Computed values

MoF5(ads) → MoF4(ads) + F(ads) on Si-terminated tetragonal MoSi2(112), N(CH3)2-precovered at 3.2 nm⁻² (periodic surface cell of 1.24 square nanometres) was studied in r2SCAN+rVV10//rev-vdW-DF2 (remark: the same calculation in rev-vdW-DF2 missed its lab check on clean surfaces' barriers; an adsorbed state may be short-lived; it may split as it lands; no saddle, as the path falls straight to the products; further bonds break past the saddle), where its barrier along the proposed path, relative to the adsorbed reactant equals 0.57 eV.
Within RPBE + harmonic transition-state theory on rescaled rev-vdW-DF2 geometries and vibrations, inward C diffusion at W(100) (1.2 carbon atoms nm⁻², surface to subsurface (depth ≤ 2.15 Å), most stable site in each region) (remark: the same calculation in rev-vdW-DF2 missed its lab check) is found to have a base-10 logarithm of the rate constant in s⁻¹ at 200 °C of -15.4, a base-10 logarithm of the rate constant in s⁻¹ at 300 °C of -10.4 and a base-10 logarithm of the rate constant in s⁻¹ at 400 °C of -6.9.
Within r2SCAN, Mo on Si's site in Ni2Si [Pnma] is found to have a QTAIM atomic charge q(Mo) of 0.76 e, a local magnetic moment on Mo of 0 μ_B, a relaxation volume ΔV_rel of 5.9 Å3, a d_min(Mo-Ni) of 2.40 Å and a d_min(Mo-Si) of 2.93 Å.
Within r2SCAN + T-matrix and Boltzmann transport, O-site As (As_O) in alpha-aluminium oxide [#167] (neutral defect, S = 1/2, concentration 1 × 10²⁰ cm⁻³, directionally averaged) (remark: this method missed its lab check; leaves out scattering by the defect's spin or reorientation) is found to have a phononic thermal conductivity kph at 200 K of 40.1 W m⁻¹ K⁻¹, a phononic thermal conductivity kph at 400 K of 19.8 W m⁻¹ K⁻¹ and a phononic thermal conductivity kph at 600 K of 13.9 W m⁻¹ K⁻¹.
Within harmonic transition-state theory on rev-vdW-DF2, Cu(hfac)(cod)* → Cu(cyclo[CCH2CH2CHCHCH2CH2CH])(hfac)* + H* on Al-terminated θ-CuAl2(001) at 3.8 CH3 per nm² precoverage (1.83 nm² cell, cod: 1,5-cyclooctadiene, hfac: hexafluoroacetylacetonate) (remark: this method missed its lab check on clean surfaces' barriers; the surface itself rearranges; a bond is so stretched that an adsorbate may be little more than its pieces; an adsorbed state may be short-lived; it may split as it lands; the search may have missed a lower arrangement of the layer; the barrier may be too low, as DFT didn't follow the whole path; may be too fast, as any rise to the separated fragments isn't counted) is found to have a log₁₀ of the forward rate constant kf (s⁻¹) at 200 °C of -0.1, a log₁₀ of the forward rate constant kf (s⁻¹) at 300 °C of 2.1 and a log₁₀ of the forward rate constant kf (s⁻¹) at 400 °C of 3.6.
the sublimation Fe2(hmds)2(NHtBu)2(s) → Fe2(hmds)2(NHtBu)2(g) (disordered molecular crystal modeled as ordered, space group P21/c, 2 formula units in the primitive cell) was studied in PBE0-D4//rev-vdW-DF2 (remark: the same calculation in rev-vdW-DF2 missed its lab check on differences between like compounds; the crystal's bond lengths may be wrong, to judge by measurements), where its electronic sublimation energy (no vibrational corrections) equals 122.5 kJ mol⁻¹, its Δ_subH at 298 K (approximated by static Δ_subE − 2RT) equals 117.6 kJ mol⁻¹ and its ΔE_disp (D4 part of the static sublimation energy) equals 145.8 kJ mol⁻¹.
Be on Zr's site in ZrSiO4 [I41/amd] was studied in DD-RSH-CAM (remark: a charge may not be stable), where its ZPL (e⁻ capture at q = -1) equals 5.39 eV, its structural relaxation energy after a defect of charge -1 captures an electron equals 1.62 eV, its mean phonon energy Eph for capture of an electron by the -1 charge state equals 84 meV, its lower bound on the Huang–Rhys factor S for electron capture in charge state -1 equals 19.4, its classical activation energy for non-radiative electron capture by a centre of charge -1 equals 2.19 eV and its emission peak energy for radiative electron capture in charge state -1 equals 3.77 eV.
The band of the symmetric Hf-Cl stretch of Cl bonded to Hf (one mode per cell) at the reacting site after the step Zn-O-H* + HfCl4 → Zn-O-HfCl3* + HCl (earlier: ZnMe2 binds at O-H and loses Me as CH4, then H2O replaces the grafted group's Me with OH, releasing CH4) on α-cristobalite SiO2(101) with 4.9 single silanols per nm² (1.6 nm² cell) was studied in PBEsol (remark: the product may have lower forms), where its ⟨d⟩ of the stretching bonds equals 2.325 Å.
Within harmonic transition-state theory on r2SCAN+rVV10//rev-vdW-DF2, the decomposition of adsorbed Ir(acac)2 to adsorbed Ir(CH3C(O)CHC(CH2)O)(acac) and adsorbed atomic hydrogen on Ir(100) (acac: acetylacetonate) (remark: the same calculation in rev-vdW-DF2 missed its lab check on barriers; the barrier may be far too high, as the path may not begin at the reactant's lowest pose) is found to have a log₁₀ of the forward rate constant kf (s⁻¹) at 200 °C of 3.2, a log₁₀ of the forward rate constant kf (s⁻¹) at 300 °C of 4.7, a log₁₀ of the forward rate constant kf (s⁻¹) at 400 °C of 5.7 and a log₁₀(k_−1/s⁻¹), reverse step, per site with θ = 1 for each reacting adsorbate, T = 300 °C of -3.6.
A surface Co atom (bonded to H and 9 Co; level with the adsorbate-free surface's top heavy atom; one of 2 alike) beside the adsorbed product of the step AlHMe2 → AlMe2* + H* on bare Co(0001) surface (coverage 1.19 × 10¹⁴ cm⁻²) was studied in r2SCAN ΔSCF on r2SCAN+rVV10 geometries (remark: its lab check passed, but had no case like this; the product may have lower forms; about the mean of a spin-split line), where its XPS chemical shift of Co 2p3/2 from the substrate component equals -0.05 eV, its Co 2p3/2 initial-state shift vs. the substrate line equals -0.08 eV and its Co 2p3/2 XPS shift due to final-state effects, measured from the substrate's own peak equals 0.03 eV.
A vacancy of W in 2H-WS2 [P63/mmc] (net spin 0 μB at charge 0 and 1 μB at charge -1) was studied in DD-r2SCAN (remark: such values missed their lab check), where its vertical emission energy for radiative electron capture at charge state 0 equals 1.17 eV, its optical ionization energy (vertical) for electron detrapping from charge -1 equals 1.32 eV, its classical (Franck-Condon) emission energy for radiative hole capture at charge -1 equals 0.19 eV and its vertical photoionisation energy for hole release from charge state 0 equals 0.33 eV.
Within ωB97M-V//ωB97X-D3(BJ), an intermediate of the gas-phase ligand exchange WH3F3 + AlH3 → WH4F2 + AlH2F (singlet, with both the old and the new bonds) (remark: not checked against measurements) is found to have a H(298 K) − ΣH(free reactants, 298 K) of -172.6 kJ mol⁻¹.
Within r2SCAN, a Zn atom (bonded to 4 O; to 5 O without the defect; 1.96 Å from the defect) at an O vacancy holding one H (charge -1; as H on metal; the missing O was bonded to 1 In and 3 Zn; nearest metals In at 1.7 Å, Zn at 1.9 Å, Zn at 2.0 Å, Zn at 2.2 Å and Zn at 3.1 Å) in a-In-Zn-O (cation ratio In:Zn = 1:3) (remark: such values missed their lab check; a learned potential made the glass; it may ionize in a larger cell; metals trap two of the electrons, and in HSE06 such forms are almost never as stable as charge +1) is found to have a ⁶⁷Zn NMR quadrupolar coupling parameter C_Q of -17.3 MHz and a quadrupole asymmetry parameter η of 0.20.
Mg on Al's site next to Zn on Al's site in wurtzite AlN [P63mc] (charge +1, spin 3/2, about C1 symmetry, nucleus: Mg with 4 N at 1.98 to 2.25 Å, part of the defect, 2.25 Å from the atom with the most spin) was studied in DD-PBE0 on HSE06 geometries (remark: the ground state is unsure; the isotropic part lacks core polarization), where its isotropic HFCC of magnesium-25 equals 4.50 MHz and its b(²⁵Mg) = (A∥ − a)/2 equals -0.58 MHz.
The Hf primary knock-on atom (PKA) in HfO2 (hafnium dioxide) (baddeleyite, monoclinic angle β = 99°, a < b < c, 7 O nearest neighbours, 192-atom box at 0 K, PKA ~3° off the line of a bond, moving toward that neighbour, 3° off the direction to a bonded neighbour, 112° from c, path passing 0.2 Å from the O atom 2.0 Å in front) was studied in r2SCAN molecular dynamics (remark: not checked against measurements), where its stored energy of the relaxed damage for a recoil energy of 51.4 eV equals 13.37 eV.
Within harmonic transition-state theory on optB88-vdW//rev-vdW-DF2, the elementary step cyclo[CH2CH2CH2CHCH]* → cyclo[CH2CH2CHCHCH]* + H* on the Si/Ti-terminated Ti5Si3(0001) surface (remark: the same calculation in rev-vdW-DF2 missed its lab check on barriers; the program warned about an electronic state) is found to have a log₁₀ of the forward rate constant kf (s⁻¹) at 200 °C of 5.9, a log₁₀ of the forward rate constant kf (s⁻¹) at 300 °C of 7.1, a log₁₀ of the forward rate constant kf (s⁻¹) at 400 °C of 8.0, a log₁₀(k_−1/s⁻¹), reverse step, per site with θ = 1 for each reacting adsorbate, T = 300 °C of 0.1 and a log10 of the reactive uptake coefficient per gas-surface collision at T = 300 °C of 0.0.